DFT results

compound, space group, case, theory, remark, result
tetragonal GeO2, -, H interstitial, HSE06, -, highest stable charge state 1 e; lowest stable charge state 0.00 e
rhombohedral Sb2Te3, R-3m, Ru on Sb's site, HSE06, this method missed its lab check, highest stable charge state 0.00 e; lowest stable charge state -1 e
2H-MoS2, P6_3/mmc, Si incorporated on the Mo sublattice, DD-RSH-CAM, -, highest stable charge state 0.00 e; lowest stable charge state -2 e
sellaite (MgF2), -, Cl incorporated on the F sublattice, r²SCAN with HSE06 band edges, a further charge may be stable; the carriers may be the host's own; a charge may not be stable, highest stable charge state 2 e
cubic ZnTe, -, B incorporated on the Zn sublattice, r²SCAN+rVV10 with HSE06 band edges, a further charge may be stable; this method missed its lab check, highest stable charge state 1 e; lowest stable charge state -1 e
α-Si3N4, P31c, "Ag on Si's site, on the 6c site with 4 N neighbours at a mean 1.74 Å", DD-RSH-CAM, -, highest stable charge state 1 e; lowest stable charge state -3 e
ceria (CeO2), Fm-3m, interstitial Si, r²SCAN with HSE06 band edges, a lower state may be missing; a further charge may be stable, highest stable charge state 4 e; lowest stable charge state 2 e
tungstenite (WS2), P6_3/mmc, Ca incorporated on the W sublattice, DD-RSH-CAM, -, highest stable charge state 0.00 e; lowest stable charge state -2 e
h-BN, P63/mmc, Ru on B's site, HSE06, -, highest stable charge state 1 e
wurtzite GaN, -, Co interstitial, HSE06, a lower state may be missing; a further charge may be stable; this method missed its lab check, highest stable charge state 2 e; lowest stable charge state 0.00 e
Al7ScN8, Cm, "Mo incorporated on the Sc sublattice, alloy with an ordered atomic arrangement", r²SCAN with HSE06 band edges, -, highest stable charge state 3 e; lowest stable charge state -2 e
anatase TiO2, -, Sn incorporated on the Ti sublattice, HSE06, the carriers may be the host's own; a charge may not be stable, highest stable charge state 2 e
ferroelectric LiTaO3, R3c, interstitial N, r²SCAN with HSE06 band edges, a lower state may be missing; a further charge may be stable, highest stable charge state 3 e; lowest stable charge state -3 e
trigonal Te, -, substitutional F atom, HSE06, this method missed its lab check, highest stable charge state 1 e; lowest stable charge state -1 e
CuAu-ordered AlGaAs2, P-4m2, "Ti incorporated on the Ga sublattice, alloy with an ordered atomic arrangement", r²SCAN with HSE06 band edges, this method missed its lab check, highest stable charge state 1 e; lowest stable charge state -1 e
cubic Y2O3, Ia-3, B on O's site, DD-RSH-CAM, a further charge may be stable, highest stable charge state 5 e